Crystal & System & Method & Result \\
\hline
product complex of the gas-phase ligand exchange Sn(N(CH3)2)4 + Al(CH3)3 → Sn(N(CH3)2)3(CH3) + Al(N(CH3)2)(CH3)2 & spin singlet & ωB97X-D3(BJ) & Al–N separation for the bond created by the reaction 1.91 Å; Mayer bond order of the Al–N bond formed in the reaction 0.67 \\
transition state of neutral hydrolysis of the Al-N bond in Al(NH2)2(NH3)-NHAl(NH2)2(NH3) (AlN cluster) in aqueous solution & 3 further explicit waters, in pure water, hydrolysis; at this point: Al-N breaks & B3LYP-D4/C-PCM & Al-N bond distance (bond to the leaving group) 2.856 Å; magnitude of the imaginary wavenumber 171 1/cm \\
second transition state in the aqueous cleavage of the Al-N bond of AlF2(H2O)-NHAl(OH)2(H2O) (a cluster model of AlN) by H2O2 (keeping its O-O bond) & 3 further explicit waters, etchant at 1 mol/L, a path on which the metal first binds the new group; at this point: Al-N breaks and H transfer & B3LYP-D4/C-PCM & Al-N bond distance (bond to the leaving group) 3.488 Å; magnitude of the imaginary wavenumber 52 1/cm \\
transition state of the gas-phase ligand exchange Ta(N(CH3)2)5 + AlH(CH3)2 → TaH(N(CH3)2)4 + Al(N(CH3)2)(CH3)2 & step 2 of 2 along the singlet reaction coordinate & ωB97X-D3(BJ) & Al–N separation for the bond created by the reaction 1.92 Å; Mayer bond order of the Al–N bond formed in the reaction 0.66 \\
first intermediate in the aqueous cleavage of the Al-N bond of Al(OH)2(H2O)-NHAl(OH)2(H2O) (a cluster model of AlN) by oxalic acid & 3 further explicit waters, etchant at 1 mol/L, a path on which the metal first binds the new group; at this point: with the bond whole and a new group other than water on the metal & B3LYP-D4/C-PCM & Al-N bond distance (bond to the leaving group) 1.981 Å \\
the product complex of the gas-phase ligand exchange Sc(N(CH3)2)3 + Al(CH3)3 → Sc(N(CH3)2)2(CH3) + Al(N(CH3)2)(CH3)2 & singlet & ωB97X-D3(BJ) & Al–N separation for the bond created by the reaction 1.96 Å; Mayer bond order of the Al–N bond formed in the reaction 0.57 \\
third transition state in the aqueous cleavage of the Al-N bond of Al(OH)2(H2O)-NHAl(OH)2(H2O) (a cluster model of AlN) by oxalic acid & 3 further explicit waters, etchant at 1 mol/L, a path on which the metal first binds the new group; at this point: Al-N breaks & B3LYP-D4/C-PCM & Al-N bond distance (bond to the leaving group) 3.257 Å; magnitude of the imaginary wavenumber 53 1/cm \\